Relaxed structures from a DFT study of an As vacancy near the interface of Al2O3 on Ga-terminated GaAs(001)

They can include metastable forms and reference structures, such as a clean host or a free molecule. Learned potentials proposed many of the starting structures, and made any amorphous part.

A periodic cell (Al56As47Ga56H2O95, charge +3), relaxed in r2SCAN:
256
Lattice="11.3358 0 0 0 11.3358 0 -0.0466 0.1965 31.2178" pbc="T T T"
Ga 8.129 2.739 0.25
Ga 8.637 8.7 0.156
Ga 2.55 8.822 0.231
O 1.691 4.085 0.291
Ga 5.764 5.507 0.308
Ga 0.105 11.249 0.309
Ga 5.233 0.465 0.493
Ga 2.831 2.893 0.993
As 9.782 4.292 1.39
As 1.226 7.159 1.48
As 7.034 7.266 1.494
As 4.05 10.063 1.734
As 9.867 10.057 1.745
As 1.3 1.325 1.932
As 6.934 1.46 1.879
As 4.341 4.445 1.949
Ga 8.428 5.741 2.92
Ga 11.182 2.964 2.989
Ga 2.657 5.838 3.014
Ga 5.58 8.611 2.991
Ga 11.26 8.533 3.053
Ga 8.42 0.046 3.19
Ga 5.667 2.964 3.318
Ga 2.723 11.342 3.334
As 1.295 4.349 4.441
As 4.131 7.23 4.446
As 9.812 1.552 4.524
As 9.814 7.137 4.464
As 6.977 9.955 4.529
As 4.176 1.505 4.617
As 7.112 4.408 4.581
As 1.231 9.934 4.636
Ga 2.694 2.944 5.923
Ga 11.24 5.749 5.894
Ga 5.55 5.792 5.858
Ga 8.445 8.585 5.927
Ga 5.636 0.098 5.967
Ga 11.137 0.089 6.012
Ga 8.448 2.918 6.011
Ga 2.737 8.56 5.951
As 4.155 4.377 7.29
As 7.034 7.141 7.337
As 4.151 10.044 7.343
As 1.316 1.486 7.353
As 7.019 1.489 7.423
As 9.87 4.339 7.377
As 1.311 7.163 7.351
As 9.664 10.05 7.499
Ga 5.342 8.344 8.528
Ga 5.548 2.957 8.718
Ga 2.725 5.73 8.741
Ga 11.261 8.652 8.746
Ga 2.756 0.114 8.804
Ga 11.231 2.872 8.78
Ga 8.415 5.705 8.795
Ga 8.097 11.352 9.133
As 1.381 4.263 10.14
As 9.897 7.147 10.127
As 9.823 1.443 10.215
As 4.272 1.472 10.155
As 7.034 4.276 10.197
As 4.144 7.14 10.214
As 1.376 9.998 10.215
Ga 6.052 11.358 11.202
Ga 0.034 5.743 11.54
Ga -0.004 0.122 11.638
Ga 2.817 2.871 11.557
Ga 5.643 5.748 11.579
Ga 8.471 2.874 11.677
Ga 2.837 8.644 11.694
Ga 8.728 8.393 11.812
As 4.483 10.103 12.823
As 4.197 4.327 12.922
As 9.972 4.322 12.925
As 7.048 1.414 13.034
As 1.44 1.516 13.046
As 1.39 7.134 13.016
As 7.004 7.232 12.999
As 9.966 10.013 13.087
Ga 8.555 5.764 14.255
Ga 3.055 0.145 14.353
Ga 5.54 2.911 14.364
Ga 2.82 5.7 14.429
Ga 0.024 2.993 14.455
Ga 0.047 8.556 14.531
Ga 5.623 8.704 14.516
Ga 8.464 11.331 14.515
As 7.036 4.427 15.524
As 4.144 7.212 15.737
As 1.732 9.932 15.722
As 9.955 1.483 15.774
As 9.871 7.057 15.834
As 4.178 1.642 15.957
As 1.425 4.335 15.962
As 7.126 9.966 16.083
Ga 8.292 2.901 16.887
Ga 0.326 0.177 16.962
Ga 5.668 5.834 17.026
Ga 5.863 0.42 17.236
Ga 0.203 5.987 17.338
Ga 8.219 8.028 17.363
Ga 2.426 2.725 17.625
O 7.059 1.792 17.845
Ga 2.595 8.681 17.838
H 4.995 4.775 17.931
O 6.678 7.156 17.937
O 0.912 7.716 17.901
O 1.351 1.227 18.174
O 8.745 3.737 18.423
O 11.238 10.396 18.389
O 4.302 8.404 18.572
O 4.798 11.299 18.676
Al 11.084 8.706 18.83
O 11.283 5.103 18.922
O 9.421 8.004 18.862
O 2.879 3.891 18.988
O 2.375 10.009 19.252
Al 7.555 2.438 19.491
Al 5.815 7.614 19.543
Al 1.135 11.3 19.589
Al 10.049 3.889 19.677
Al 4.145 9.776 19.778
O 6.394 3.784 20.041
Al 5.21 0.837 20.126
Al 4.388 4.06 20.117
Al 1.392 4.774 20.157
O 4.892 6.034 20.176
O 6.926 0.792 20.288
O 9.154 2.317 20.272
O 0.367 3.179 20.334
O 1.882 6.636 20.29
O 6.109 9.351 20.27
O 7.322 6.907 20.4
Al 8.863 7.684 20.599
O -0.019 8.617 20.592
O 4.349 2.26 20.732
O 10.89 11.283 20.74
O 9.051 4.921 20.848
Al 7.239 5.19 20.807
O 1.859 0.889 21.011
Al 3.471 6.703 21.046
O 3.949 8.436 21.114
O 8.73 9.368 21.1
Al 7.323 10.506 21.163
O 4.305 11.032 21.177
Al 9.737 1.136 21.338
O 3.052 4.666 21.277
Al 0.563 7.088 21.426
Al 10.388 9.818 21.601
Al 0.9 2.221 21.674
O 0.305 5.301 21.651
Al 3.386 1.19 21.849
O 9.882 7.138 22.049
O 8.561 0.246 22.201
Al 4.995 9.278 22.321
Al 9.986 5.259 22.402
O 6.739 5.196 22.512
O 10.762 1.854 22.605
O 2.167 2.736 22.826
O 6.458 10.323 22.796
O 3.536 6.577 22.907
Al 2.956 4.478 23.042
O 1.035 7.685 23.034
O 6.033 7.87 23.035
O 6.656 2.1 23.255
O 9.008 3.849 23.299
Al 5.377 6.181 23.336
O 10.746 9.702 23.326
O 3.978 0.828 23.475
Al 7.216 3.785 23.505
O 4.608 4.384 23.614
O 3.686 9.399 23.609
Al 7.652 0.34 23.741
Al 10.634 7.617 23.846
Al 2.62 7.908 23.829
Al 9.831 2.453 23.999
O 10.623 5.819 24.032
Al 7.149 8.828 24.101
O 1.476 0.69 24.293
Al 5.328 1.605 24.286
O 8.239 10.178 24.543
Al 0.362 10.67 24.491
Al 3.054 10.895 24.487
Al 1.525 2.569 24.631
O 2.009 4.442 24.567
O 8.757 7.799 24.686
O 8.746 1.389 24.831
O 11.143 3.081 24.961
O 1.742 9.688 25.044
O 6.794 4.21 25.149
O 5.273 6.285 25.087
O 6.415 0.481 25.209
Al 4.982 4.452 25.409
Al 10.852 4.799 25.41
O 4.663 2.644 25.515
O 2.302 7.177 25.493
Al 9.46 9.385 25.517
O 10.996 8.171 25.584
O 6.101 8.948 25.62
O 10.582 10.781 25.837
Al 2.225 5.453 26.033
O 3.974 11.392 25.958
O 9.371 5.127 26.339
Al 1.31 8.459 26.26
Al 7.775 1.154 26.418
O 2.016 2.307 26.392
Al 5.83 7.331 26.355
Al 5.635 10.513 26.379
Al 8.943 7.088 26.513
Al 3.693 1.734 26.616
Al 7.581 4.567 26.702
O 3.734 4.854 26.663
O 0.606 5.226 26.754
O 7.318 6.498 26.822
O 7.913 2.785 27.041
O 8.846 8.904 27.104
O 4.585 7.221 27.596
Al 10.521 11.094 27.565
O 6.653 11.498 27.624
O 9.051 0.683 27.816
Al 0.85 2.3 27.789
O 6.041 4.521 27.808
O 2.071 9.006 27.783
O 4.82 9.825 27.861
O 0.686 0.555 28.036
O 10.662 3.16 28.001
O 9.931 6.911 28.008
Al 10.392 5.167 28.107
O 4.336 1.682 28.234
Al 4.498 5.524 28.27
Al 9 2.656 28.434
Al 3.735 8.53 28.411
O 10.987 9.699 28.519
O 8.63 4.508 28.778
Al 9.638 8.544 28.762
Al 4.823 11.312 28.77
Al 1.408 10.355 28.918
O 1.836 2.828 29.153
O 3.061 5.338 29.184
Al 7.673 11.456 29.219
Al 6.952 4.87 29.289
O 3.013 11.282 29.307
Al 3.121 1.712 29.543
O 0.095 5.347 29.597
O 5.698 6.062 29.73
O 8.402 9.841 29.723
Al 1.703 4.564 29.823
O 8.267 1.847 29.889
O 3.516 8.463 30.098
O 5.987 11.446 30.103
H 10.743 0.974 30.417
O 9.76 7.723 30.483
O 1.151 10.143 30.712
O 6.876 4.229 30.932
O 3.906 1.963 31.082
Ga 10.83 6.261 31.129

A periodic cell (Al56As47Ga56H2O95, charge +2, net moment 1 μB), relaxed in r2SCAN:
256
Lattice="11.3358 0 0 0 11.3358 0 -0.0466 0.1965 31.2178" pbc="T T T"
Ga 8.642 8.696 0.162
Ga 2.552 8.819 0.237
Ga 8.133 2.738 0.26
O 1.698 4.082 0.28
Ga 5.768 5.502 0.317
Ga 0.108 11.249 0.315
Ga 5.234 0.463 0.5
Ga 2.833 2.894 0.996
As 9.783 4.29 1.399
As 1.229 7.155 1.484
As 7.036 7.262 1.496
As 4.052 10.06 1.737
As 9.869 10.056 1.747
As 1.301 1.328 1.934
As 6.934 1.458 1.884
As 4.343 4.442 1.956
Ga 8.426 5.738 2.928
Ga 11.183 2.961 2.998
Ga 2.659 5.834 3.024
Ga 5.58 8.607 2.995
Ga 11.26 8.53 3.058
Ga 8.422 0.043 3.196
Ga 5.667 2.962 3.327
Ga 2.721 11.341 3.335
As 9.81 1.551 4.531
As 1.295 4.347 4.451
As 9.813 7.133 4.468
As 4.129 7.228 4.453
As 6.976 9.953 4.533
As 4.173 1.502 4.623
As 7.111 4.406 4.591
As 1.229 9.932 4.639
Ga 2.695 2.939 5.928
Ga 11.238 5.746 5.9
Ga 5.546 5.787 5.863
Ga 8.442 8.581 5.928
Ga 5.636 0.095 5.971
Ga 11.136 0.087 6.014
Ga 8.447 2.916 6.015
Ga 2.731 8.56 5.953
As 4.148 4.376 7.301
As 7.028 7.14 7.342
As 4.147 10.043 7.348
As 1.311 1.486 7.36
As 7.016 1.486 7.432
As 9.865 4.341 7.386
As 1.304 7.166 7.359
As 9.661 10.044 7.501
Ga 5.339 8.346 8.533
Ga 5.547 2.951 8.72
Ga 2.722 5.734 8.742
Ga 2.752 0.112 8.806
Ga 11.226 2.873 8.782
Ga 8.408 5.704 8.799
Ga 11.253 8.651 8.751
Ga 8.096 11.341 9.134
As 1.371 4.274 10.143
As 9.877 7.158 10.135
As 9.815 1.444 10.218
As 4.262 1.471 10.163
As 7.022 4.28 10.204
As 4.14 7.144 10.222
As 1.368 10 10.22
Ga 6.033 11.353 11.221
Ga 0.023 5.752 11.545
Ga -0.014 0.122 11.633
Ga 2.808 2.881 11.56
Ga 5.639 5.751 11.582
Ga 8.462 2.874 11.668
Ga 2.826 8.645 11.692
Ga 8.695 8.409 11.812
As 4.463 10.1 12.844
As 4.181 4.338 12.931
As 9.957 4.328 12.924
As 7.035 1.42 13.037
As 1.426 1.525 13.043
As 1.381 7.14 13.023
As 6.987 7.241 13.016
As 9.949 10.017 13.085
Ga 3.031 0.155 14.346
Ga 8.544 5.764 14.251
Ga 5.528 2.918 14.361
Ga 0.005 2.993 14.448
Ga 2.817 5.71 14.435
Ga 0.038 8.568 14.522
Ga 5.587 8.686 14.539
Ga 8.451 11.336 14.51
As 7.023 4.434 15.53
As 1.698 9.965 15.72
As 9.932 1.492 15.78
As 9.868 7.058 15.827
As 4.08 7.231 15.802
As 4.168 1.643 15.957
As 1.412 4.333 15.956
As 7.116 9.965 16.081
Ga 8.272 2.905 16.883
Ga 0.305 0.19 16.954
Ga 5.655 5.842 17.015
Ga 5.851 0.414 17.23
Ga 0.201 5.987 17.33
Ga 8.226 8.031 17.352
Ga 2.42 2.728 17.61
Ga 2.634 8.648 17.77
O 7.041 1.792 17.854
O 6.683 7.162 17.934
O 0.923 7.709 17.891
H 5.015 4.784 17.956
O 1.34 1.235 18.171
O 8.733 3.729 18.43
O 11.225 10.404 18.387
O 4.32 8.401 18.604
O 4.803 11.274 18.68
Al 11.105 8.708 18.817
O 11.278 5.1 18.919
O 9.434 8.01 18.856
O 2.871 3.891 18.987
O 2.363 9.998 19.22
Al 7.554 2.437 19.49
Al 5.824 7.613 19.537
Al 1.137 11.298 19.567
Al 10.046 3.886 19.672
Al 4.099 9.764 19.786
Al 5.212 0.82 20.12
O 6.394 3.785 20.051
Al 4.392 4.055 20.107
Al 1.395 4.767 20.144
O 4.907 6.048 20.193
O 6.928 0.779 20.296
O 9.151 2.313 20.278
O 0.363 3.176 20.332
O 1.883 6.622 20.283
O 7.338 6.908 20.392
O 6.087 9.33 20.354
Al 8.878 7.688 20.587
O -0.011 8.614 20.585
O 4.355 2.251 20.718
O 10.895 11.284 20.741
Al 7.244 5.194 20.805
O 9.055 4.917 20.851
O 1.863 0.887 21.001
Al 3.47 6.704 21.042
O 3.888 8.446 21.137
O 8.737 9.37 21.1
Al 7.331 10.507 21.183
O 4.296 11.029 21.179
Al 9.74 1.133 21.339
O 3.065 4.661 21.272
Al 0.571 7.083 21.418
Al 10.401 9.814 21.593
Al 0.903 2.217 21.666
O 0.313 5.296 21.651
Al 3.388 1.192 21.842
O 9.892 7.138 22.043
O 8.567 0.249 22.21
Al 5.011 9.278 22.285
Al 9.993 5.259 22.398
O 6.751 5.201 22.515
O 10.768 1.852 22.605
O 2.173 2.735 22.817
O 6.467 10.328 22.817
O 3.541 6.566 22.907
Al 2.968 4.482 23.035
O 1.046 7.685 23.026
O 6.038 7.871 23.03
O 6.666 2.103 23.258
O 9.016 3.85 23.303
Al 5.385 6.183 23.33
O 10.753 9.7 23.321
O 3.985 0.836 23.471
Al 7.224 3.789 23.506
O 4.62 4.378 23.613
O 3.709 9.401 23.607
Al 7.658 0.343 23.749
Al 10.644 7.619 23.838
Al 2.636 7.914 23.815
Al 9.838 2.453 23.998
O 10.629 5.822 24.029
Al 7.146 8.841 24.096
O 1.484 0.69 24.287
Al 5.334 1.61 24.285
Al 0.372 10.67 24.485
Al 3.068 10.893 24.476
Al 1.534 2.569 24.623
O 2.02 4.439 24.561
O 8.245 10.182 24.553
O 8.764 7.802 24.684
O 8.755 1.392 24.836
O 11.151 3.083 24.958
O 1.753 9.687 25.032
O 5.282 6.285 25.082
O 6.42 0.487 25.213
O 6.803 4.211 25.151
Al 4.99 4.453 25.407
Al 10.857 4.8 25.407
O 4.67 2.646 25.518
O 2.312 7.178 25.483
Al 9.469 9.383 25.515
O 11.007 8.173 25.578
O 6.105 8.951 25.622
O 10.594 10.779 25.834
Al 2.232 5.455 26.025
O 3.98 11.392 25.954
Al 1.321 8.46 26.249
O 9.377 5.127 26.337
Al 7.782 1.152 26.422
O 2.021 2.306 26.386
Al 5.836 7.332 26.35
Al 5.639 10.516 26.381
Al 8.947 7.09 26.509
Al 3.698 1.733 26.615
Al 7.588 4.567 26.708
O 3.741 4.857 26.657
O 0.613 5.228 26.747
O 7.323 6.499 26.822
O 7.915 2.783 27.043
O 8.855 8.905 27.103
O 4.592 7.224 27.594
Al 10.527 11.091 27.563
O 6.661 11.496 27.626
O 9.059 0.683 27.813
Al 0.853 2.299 27.783
O 6.042 4.522 27.806
O 2.075 9.009 27.774
O 4.822 9.828 27.861
O 0.69 0.554 28.032
O 10.665 3.16 27.998
O 9.935 6.912 28.004
Al 10.393 5.168 28.106
O 4.339 1.68 28.233
Al 4.499 5.527 28.268
Al 9.003 2.654 28.436
Al 3.736 8.53 28.408
O 10.992 9.699 28.52
O 8.627 4.509 28.77
Al 9.643 8.543 28.765
Al 4.823 11.311 28.775
Al 1.411 10.353 28.921
O 1.841 2.83 29.143
O 3.05 5.351 29.164
Al 7.676 11.454 29.224
Al 6.949 4.865 29.292
O 3.014 11.283 29.305
Al 3.123 1.712 29.543
O 0.093 5.345 29.595
O 5.691 6.052 29.733
O 8.406 9.839 29.723
Al 1.704 4.566 29.816
O 8.27 1.845 29.889
O 3.51 8.467 30.092
O 5.989 11.445 30.105
H 10.75 0.966 30.414
O 9.763 7.72 30.481
O 1.155 10.141 30.713
O 6.879 4.223 30.931
O 3.909 1.963 31.08
Ga 10.833 6.255 31.138

A periodic cell (Al56As47Ga56H2O95, charge -4, net moment 1 μB), relaxed in r2SCAN:
256
Lattice="11.3358 0 0 0 11.3358 0 -0.0466 0.1965 31.2178" pbc="T T T"
Ga 8.607 8.747 0.137
O 1.733 4.09 0.231
Ga 8.164 2.763 0.304
Ga 2.527 8.821 0.281
Ga 5.792 5.497 0.365
Ga 0.102 11.263 0.353
Ga 5.23 0.495 0.538
Ga 2.83 2.925 1.03
As 9.829 4.286 1.401
As 1.23 7.133 1.5
As 7.043 7.289 1.489
As 4.071 10.067 1.728
As 9.846 10.066 1.749
As 1.322 1.33 1.945
As 6.941 1.467 1.897
As 4.35 4.45 1.993
Ga 8.45 5.743 2.922
Ga 11.163 2.918 3.049
Ga 5.571 8.6 3.043
Ga 2.69 5.878 3.097
Ga 11.269 8.536 3.068
Ga 8.42 0.047 3.249
Ga 2.762 11.348 3.34
Ga 5.677 2.969 3.377
As 1.3 4.344 4.462
As 9.817 7.136 4.472
As 4.149 7.237 4.533
As 9.811 1.539 4.586
As 7.114 4.461 4.582
As 1.272 9.928 4.604
As 6.969 9.952 4.567
As 4.179 1.508 4.653
Ga 11.243 5.747 5.936
Ga 5.598 0.07 6.05
Ga 11.21 0.069 5.996
Ga 2.7 2.957 5.982
Ga 8.432 2.975 6.011
Ga 5.587 5.817 5.966
Ga 8.414 8.536 5.988
Ga 2.728 8.585 6.014
As 1.3 1.502 7.382
As 7.002 1.573 7.38
As 4.162 4.372 7.352
As 9.848 4.368 7.417
As 1.301 7.16 7.396
As 6.96 7.195 7.444
As 4.112 10.006 7.399
As 9.792 10.011 7.414
Ga 2.782 0.157 8.845
Ga 5.486 2.885 8.827
Ga 11.245 2.92 8.823
Ga 2.743 5.749 8.8
Ga 8.398 5.757 8.848
Ga 11.236 8.599 8.842
Ga 8.346 0.139 8.856
Ga 5.523 8.661 8.896
As 9.858 1.493 10.228
As 1.368 4.3 10.186
As 7.002 4.276 10.231
As 4.13 7.15 10.226
As 1.386 9.981 10.248
Ga 7.066 9.958 10.194
As 4.343 1.317 10.286
As 9.8 7.197 10.267
Ga 2.827 2.79 11.482
Ga 11.288 5.738 11.568
Ga 5.608 5.758 11.607
Ga 11.283 11.396 11.645
Ga 8.343 2.765 11.705
Ga 8.374 8.658 11.728
Ga 2.863 8.627 11.76
As 4.513 10.127 12.844
As 6.876 1.211 12.94
As 4.174 4.245 12.921
As 9.896 4.254 12.929
As 1.422 1.472 13.041
As 1.357 7.098 13.048
As 7.005 7.165 13.098
As 9.92 9.956 13.123
Ga 5.581 2.811 14.299
Ga 8.493 5.672 14.271
Ga 3.011 11.379 14.312
Ga 11.297 2.914 14.411
Ga 2.774 5.587 14.368
Ga 8.413 11.366 14.443
Ga 0.038 8.57 14.5
Ga 5.549 8.639 14.489
As 6.996 4.335 15.595
As 9.904 1.442 15.815
As 4.129 7.031 15.759
As 9.84 7.037 15.792
As 1.687 9.926 15.778
As 4.124 1.606 15.948
As 1.359 4.278 15.949
As 7.105 9.942 16.065
Ga 0.276 0.143 16.942
Ga 8.207 2.786 16.901
Ga 5.702 5.767 17.066
Ga 5.76 0.325 17.195
Ga 0.129 5.96 17.256
Ga 8.268 8.066 17.319
Ga 2.803 8.273 17.368
Ga 2.384 2.676 17.556
O 6.935 1.723 17.933
O 6.693 7.2 17.925
O 1.013 7.597 17.885
O 1.276 1.241 18.196
H 5.014 4.826 18.154
O 11.127 10.424 18.408
O 8.615 3.66 18.471
O 4.238 8.348 18.654
O 4.711 11.099 18.665
O 9.565 8.02 18.808
Al 11.282 8.719 18.775
O 11.181 5.075 18.884
O 2.761 3.796 19.074
O 2.118 9.997 19.428
Al 7.481 2.43 19.518
Al 5.916 7.713 19.518
Al 1.044 11.359 19.571
Al 9.921 3.895 19.684
Al 3.776 9.657 19.781
Al 1.277 4.727 20.009
Al 5.213 0.596 20.07
Al 4.369 3.796 20.071
O 6.302 3.764 20.116
O 6.906 0.697 20.338
O 0.263 3.164 20.34
O 5.186 6.226 20.326
O 1.97 6.473 20.299
O 7.472 7.001 20.339
O 9.06 2.324 20.361
Al 9.016 7.717 20.513
O 6.113 9.302 20.489
O 4.357 2.061 20.631
O 0.017 8.548 20.581
Al 7.04 5.339 20.765
O 10.882 11.311 20.768
O 8.967 4.945 20.854
O 1.823 0.941 21.042
Al 3.593 6.605 21.023
O 8.805 9.392 21.081
O 3.782 8.4 21.189
Al 7.378 10.481 21.223
O 4.241 10.908 21.201
O 3.409 4.652 21.315
Al 9.726 1.147 21.368
Al 0.664 7.051 21.396
O 0.287 5.292 21.606
Al 10.468 9.797 21.554
Al 0.89 2.279 21.688
Al 3.393 1.084 21.787
O 9.904 7.164 22.06
O 8.565 0.258 22.246
Al 5.015 9.285 22.195
Al 9.95 5.3 22.353
O 6.746 5.268 22.534
O 10.761 1.869 22.632
O 2.137 2.852 22.819
O 3.569 6.525 22.943
O 6.473 10.34 22.85
O 1.087 7.683 23.007
Al 3.065 4.512 23.051
O 6.016 7.901 23.063
O 6.671 2.161 23.261
O 9.015 3.894 23.312
O 10.79 9.722 23.294
O 3.989 0.894 23.449
Al 5.407 6.21 23.372
Al 7.222 3.852 23.501
O 3.722 9.432 23.602
O 4.68 4.363 23.716
Al 7.644 0.382 23.755
Al 10.662 7.638 23.79
Al 2.685 7.921 23.766
Al 9.833 2.501 24.001
O 10.646 5.846 23.996
Al 7.112 8.91 24.091
O 1.501 0.744 24.256
Al 5.33 1.687 24.277
Al 0.386 10.725 24.449
Al 3.083 10.925 24.46
Al 1.545 2.64 24.6
O 2.057 4.498 24.563
O 8.242 10.227 24.569
O 8.768 7.842 24.67
O 8.756 1.432 24.832
O 11.16 3.128 24.951
O 1.756 9.758 25.031
O 5.305 6.323 25.125
O 6.407 0.535 25.195
O 6.858 4.272 25.166
Al 10.876 4.848 25.379
Al 5.054 4.483 25.499
O 2.34 7.235 25.465
O 11.024 8.207 25.535
Al 9.486 9.417 25.479
O 4.719 2.667 25.585
O 6.103 9.007 25.646
O 10.606 10.82 25.795
O 3.975 11.429 25.941
Al 2.252 5.511 26.019
Al 1.331 8.509 26.216
O 9.398 5.178 26.305
Al 7.795 1.185 26.41
O 2.027 2.347 26.36
Al 5.861 7.385 26.372
Al 5.643 10.582 26.398
Al 8.965 7.141 26.479
Al 3.692 1.754 26.624
Al 7.633 4.614 26.738
O 3.741 4.903 26.672
O 0.626 5.28 26.715
O 7.348 6.558 26.839
O 7.899 2.816 27.027
O 8.865 8.955 27.066
Al 10.538 11.145 27.525
O 6.706 0.192 27.591
O 4.611 7.285 27.607
O 9.098 0.762 27.758
Al 0.849 2.348 27.757
O 6.018 4.575 27.759
O 2.065 9.048 27.753
O 4.797 9.89 27.865
O 0.698 0.603 28
O 10.655 3.205 27.959
O 9.968 6.972 27.951
Al 10.401 5.226 28.073
O 4.31 1.686 28.247
Al 4.472 5.589 28.284
Al 9.002 2.672 28.41
Al 3.715 8.573 28.404
O 10.987 9.75 28.476
O 8.579 4.562 28.677
Al 9.622 8.608 28.738
Al 4.734 11.323 28.844
Al 1.38 10.373 28.942
O 1.848 2.899 29.091
O 2.963 5.485 29.089
Al 7.637 11.513 29.23
Al 6.911 4.864 29.284
O 2.952 11.335 29.325
Al 3.087 1.767 29.567
O 0.067 5.364 29.552
O 5.628 6.011 29.744
O 8.385 9.925 29.674
Al 1.68 4.633 29.793
O 8.251 1.881 29.853
O 3.483 8.56 30.076
O 5.962 11.485 30.091
H 10.783 0.965 30.402
O 9.698 7.806 30.39
O 1.122 10.133 30.712
O 6.893 4.221 30.909
O 3.917 2.006 31.068
Ga 10.759 6.319 31.115
